Computed values

r2SCAN run on PtIr₅ in Cmmm finished: imaginary dielectric function ε2 (interband only) at 3 eV = 17, imaginary dielectric function ε2 (interband only) at 5 eV = 5.8
r2SCAN run on ZnRhRuY₂ in Imm2 finished: partial DOS of Y 4d states at EF per eV and Y atom = 0.44, partial DOS of Ru 4d states at EF per eV and Ru atom = 0.63, partial DOS of Rh 4d states at EF per eV and Rh atom = 0.33, partial DOS of Zn 3d states at EF per eV and Zn atom = 0.017
r2SCAN run on Ag₃HfSc₄ in P4/mmm finished: Re εr at 633 nm wavelength = -4.3, Im(ε) at 633 nm = 9.6
r2SCAN+U run on Ba3Pu2MoO9 in Pc finished: mean atoms-in-molecules (AIM) charge on Ba = 1.58 e, mean atoms-in-molecules (AIM) charge on Pu = 2.39 e, mean atoms-in-molecules (AIM) charge on Mo = 2.34 e, mean atoms-in-molecules (AIM) charge on O = -1.32 e
r2SCAN run on Zn₆RhY₂ in P-3m1 finished: imaginary dielectric function ε2 (interband only) at 0.5 eV = 70, imaginary dielectric function ε2 (interband only) at 0.75 eV = 48, imaginary dielectric function ε2 (interband only) at 1 eV = 41, imaginary dielectric function ε2 (interband only) at 1.25 eV = 35, imaginary dielectric function ε2 (interband only) at 1.5 eV = 29, imaginary dielectric function ε2 (interband only) at 2 eV = 19
r2SCAN run on GdZnAl in P63/mmc finished: magnitude of the Zn quadrupole coupling constant = 17.8 MHz, max. NQR freq. (Zn) = 5.35 MHz, Vzz at the Al nucleus = 2.63 ×10²¹ V/m², η of the EFG at Al = 0.00, magnitude of the Al quadrupole coupling constant = 9.31 MHz, max. NQR freq. (Al) = 2.79 MHz
r2SCAN+U+rVV10 run on Fe₂BaKBr₈ in P1 finished: me* at 2° from b = 6.9 mₑ, conduction-band effective mass 10° off the bc-plane normal = 35 mₑ
r2SCAN run on In₃Pt₁₂W in P4/mmm finished: shear modulus G = 79.2 GPa, Young's modulus E = 213 GPa, Poisson ratio (ν) = 0.35, density ρ = 18.6 g/cm3, bulk modulus = 230 GPa, universal anisotropy factor AU = 0.24
r2SCAN+rVV10 run on HgBiKBr₆ in P312 finished: shortest Hg–Br distance = 2.82 Å, shortest Bi–Br distance = 2.87 Å, shortest K–Br distance = 3.23 Å
r2SCAN run on ZnPt₃Sr₂Ge₄ in P-4m2 finished: optical reflectivity R at 450 nm = 52 %, optical reflectivity R at 550 nm = 50 %, optical reflectivity R at 633 nm = 58 %, optical reflectivity R at 650 nm = 58 %
r2SCAN+U run on ZnV2O4 in P1 finished: electron mass 3° off the [1−10] direction = 6.7 mₑ, electron mass 3° off the [110] direction = 36 mₑ
r2SCAN+rVV10 run on Nb2PtSe4S2 in C2/m (remark: metallic, and in good metals electrons carry most of the heat) finished: ratio of bulk modulus to shear modulus = 1.86, vl = 3.39 km/s, transverse acoustic velocity = 1.90 km/s, Debye sound velocity vD = 2.11 km/s, ΘD = 227 K, glass limit of κ_lat = 0.52 W/m-K